Simulation summary

r2SCAN+rVV10 gives magnesium orthostannate (Imma) a bulk modulus B of 147 GPa. r2SCAN gives MnFeGa (Pnma) a bulk modulus B of 126 GPa. PBEsol predicts that pentaniobium trisilicide (I4/mcm) has a bulk modulus B of 208 GPa. r2SCAN gives PdRh2Te6 (C2/m) a bulk modulus B of 76 GPa. r2SCAN predicts that Ti5CoSb2 (I4/mcm) has a bulk modulus B of 118 GPa. r2SCAN predicts that OsGa₃ (P4₂/mnm) has a bulk modulus B of 136 GPa. r2SCAN predicts that Ti₃Mn₂Au (P3̄m1) has a bulk modulus B of 100 GPa. r2SCAN gives BaZn₂O₃ (Immm) a bulk modulus B of 128 GPa. r2SCAN gives FeGeSi₃₀ (P1) a bulk modulus B of 96 GPa. r2SCAN predicts that BiSc₇In₈Se₁₆ (C2/m) has a bulk modulus B of 43 GPa. r2SCAN+rVV10 predicts that ZnAlSbS (R3m) has a bulk modulus B of 60 GPa. r2SCAN predicts that Sc₆CuAl₃ (C2/m) has a bulk modulus B of 78 GPa.